Within hybrid DFT (HSE06), Hg$_{6}$CdZnS$_{4}$Te$_{2}$Se$_{2}$ in Cm, No. 8 (remark: doubtful: it includes the strain energy of another functional's geometry) is found to have a CdHg$_{3}$S$_{2}$TeSe–ZnHg$_{3}$S$_{2}$TeSe mixing energy (Imm2 endmembers as reference) of 0.730 meV atom⁻¹.

The (10-10) face of In$_{2}$Hf$_{4}$BN in P-3m1, No. 164 (11.5 Å film) was studied in DFT-PBEsol, where its DOS within ~0.2 eV of E$_{F}$ equals 0.615 states/eV per atom.

Within SCAN+rVV10, the (010) face of Ba$_{2}$SeTe in Pmmn, No. 59 (16.9 Å film) is found to have a calculated bandgap of 1.94 eV.

Within mBEEF, Pt$_{2}$Si$_{3}$ in P6$_{3}$/mmc, No. 194 is found to have a DOS within ~0.4 eV of E$_{F}$ of 0.268 states/eV per atom.

Within Stillinger-Weber (force field), HgCd$_{4}$SeTe$_{4}$ in P1, No. 1 is found to have a shear sound speed (polycrystalline) of 1.788 km/s and an elastic-constant Debye temperature T$_{D}$ of 186.2 K.

BiAu$_{4}$Na$_{2}$Rb$_{6}$Sb$_{3}$ in Cm, No. 8 was studied in DFT (r2SCAN), where its m$_{h}$* (harmonic average over directions) equals 1.424 m_0 and its Rb$_{3}$NaAu$_{2}$Sb$_{2}$–Rb$_{3}$NaAu$_{2}$Bi$_{2}$ mixing energy (Pm endmembers as reference) equals 1.618 meV atom⁻¹.

Within r²SCAN+SOC, the (010) face of In$_{3}$Ir$_{2}$TiZr$_{2}$ in Amm2, No. 38 (6.4 Å film) is found to have an E$_{vac}$ − E$_{F}$ of 4.09 eV.

Within DFT-PBEsol, ZnHf$_{2}$N in R-3m, No. 166 is found to have a DOS within ~0.2 eV of E$_{F}$ of 0.425 states/eV per atom, a ⟨v$_{F}$⟩ of 4.317 10⁵ m/s, a VRH shear modulus G of 87.06 GPa, an isotropic Young's modulus in the Voigt–Reuss–Hill (VRH) scheme of 219.6 GPa, a stiffness matrix element C11 of 302.1 GPa and a stiffness matrix element C12 of 67.01 GPa.

Within DFT (r2SCAN), Br on the O site (site 1 of 3) in Cu$_{3}$Sr$_{2}$O$_{5}$ in Cmmm, No. 65 (20% Br) is found to have a unit-cell edge length a of 3.894 angstrom, a cell length b of 23.75 angstrom, a cell length c of 3.538 angstrom, a mean dopant–neighbour distance over the 2 closest atoms of 2.392 angstrom and a volume change per atom of 24.08 %.

Within MACE-MPA-0 (machine-learned potential), the (010) face of Ga$_{2}$Ca$_{3}$Ge$_{2}$ in Immm, No. 71 (11.1 Å film) is found to have a surface energy of 0.81 J m-2.

Within HSE12s, the (010) face of BiPd$_{4}$As$_{3}$ in Imm2, No. 44 (18.0 Å film) is found to have a calculated bandgap of 0.00 eV.

A 2D sheet of CoAsO$_{4}$ in C2/m, No. 12 (2 layers) was studied in DFT (LDA), where its m$_{h}$* (harmonic average over directions) equals 4.017 m_0.

In on the Pb site (site 3 of 7) in Pb$_{7}$SSe$_{4}$Te$_{2}$ in Fmm2, No. 42 (1 in 14) was studied in DFT (r2SCAN) (remark: doubtful: the k-mesh, or the interpolation on it, may be too coarse), where its unit-cell edge length a equals 6.173 angstrom and its cell length b equals 6.277 angstrom.

Within PET-OMat-S (machine-learned potential), the (11-20) face of Bi$_{2}$ZrHf$_{3}$As$_{2}$ in P3m1, No. 156 (3.9 Å film) is found to have a surface energy of 0.80 J m-2.

A neutral P vacancy (site 1 of 2) in Sr4P2ClBr in P2/m (32-atom cell, from the pure elements) was studied in DFT-PBEsol, where its energy of formation equals 3.53 eV.

Si on the Ga site (site 2 of 3) in Ga$_{4}$Pd$_{3}$PtBa$_{2}$ in C222, No. 21 (1 in 12) was studied in hybrid DFT (HSE06), where its energy of substitution equals 0.33 eV.

PbMgCs$_{2}$AsP in Pmm2, No. 25 was studied in DFT-PBEsol, where its volume equals 32.6 Å^3/atom.

Within r²SCAN+D3(BJ)-ATM, the (110) face of HC$_{2}$N$_{3}$ in Cmc2$_{1}$, No. 36 (7.7 Å film) is found to have a calculated E$_{g}$^dir of 3.718 eV.

A neutral H interstitial in LaScGa2 in Fm-3m (32-atom cell, from the pure elements) was studied in DFT-PBEsol (remark: doubtful), where its energy of formation equals -0.05 eV.

The (100) face of ZnCdMg$_{2}$O$_{4}$ in I-42m, No. 121 (9.4 Å film) was studied in hybrid DFT (HSE06), where its calculated bandgap equals 0.94 eV.

Within DFT-PBEsol, the (100) surface of ScRhAu2 in I-4m2 (6.1 Å film) is found to have an E$_{vac}$ − E$_{F}$ of 4.26 eV.

Within hybrid DFT (HSE06), a neutral Zn-on-Te antisite (site 1 of 2) in Zn7S5Te2 in Cm (28-atom cell, from the pure elements) (remark: doubtful: it includes the strain energy of another functional's geometry) is found to have an energy of formation of 3.74 eV.

Mo$_{6}$W$_{5}$V in Immm, No. 71 was studied in DFT (r2SCAN), where its DOS within ~0.4 eV of E$_{F}$ equals 0.471 states/eV per atom.

Ti on the Sc site (site 1 of 3) in scandium(III) sulfide in R-3, No. 148 (1 in 12) was studied in MACE-MPA-0 (machine-learned potential), where its energy of substitution equals 1.49 eV.